DFT (PBEsol) gives AsCTi2 in R-3m, #166 a volume of 13 Å^3/atom.
AM05 gives TaNb2N3 (tantalum niobium nitride) in P-62m, #189 a volume of 11 Å^3/atom.